Simulation summary

TPSS predicts that neutral H$_{i}$ in MgHfB$_{4}$ (No. 47) (supercell size: 24 atoms, reference: pure elements) (remark: doubtful: it includes the strain energy of another functional's geometry) has a formation energy E$_{f}$ of 1.09 eV. DFT (r2SCAN) gives beta-silicon carbide (1 1 0) (slab thickness 13.9 Å, H-passivated) a CBM depth below vacuum of 3.25 eV. DFT (PBEsol) gives Sn$_{3}$PbSe$_{4}$ (No. 221) a polycrystalline longitudinal elastic wave velocity v$_{l}$ of 3.782 km s⁻¹, a v$_{t}$ (polycrystal) of 2.109 km s⁻¹ and a Debye temperature from elastic constants of 233.7 K. DFT (PBE) predicts that ordered Ta$_{0.5}$Nb$_{0.5}$C (11$\bar{2}$0) (No. 166) (7.9 Å thin film) has an E$_{surf}$ of 3.23 J/m².